DFT results

formula & space group & theory & volume [Å³/atom] \\
\hline
Cr3W3Os2S8 & P1 & HSE06 & 15.1 \\
triclinic Ag1 Ca4 Mg3 Sr4 & P1 & GGA-PBEsol & 38.0 \\
trigonal Bi1 Br6 Cs1 Ge1 & P312 & GGA-PBEsol & 40.7 \\
Au3Ge2 & P-1 & GGA-PBEsol & 18.4 \\
monoclinic Cu3 In2 Pd4 & C2/m & HSEsol & 14.6 \\
hexagonal Au1 C2 Cr4 Ga1 & P$\bar{6}$m2 & MACE-MPA-0 (machine-learned potential) & 11.6 \\
orthorhombic Al3 Co2 Fe7 & Immm & EAM (force field) & 12.4 \\
trigonal Hf1 P2 Pd2 & P$\bar{3}$m1 & PET-MAD-S 1.6 (machine-learned potential) & 16.4 \\
Sr4SnSiO8 & F222 & MACE-MPA-0 (machine-learned potential) & 17.0 \\
tetragonal Ba1 Mg1 & P4/mmm & GGA-PBEsol & 39.2 \\
TaNb3Au8 & Immm & PET-OMat-S (machine-learned potential) & 17.5 \\
orthorhombic Au3 Lu1 & Pmmn & PET-OMat-S (machine-learned potential) & 19.3 \\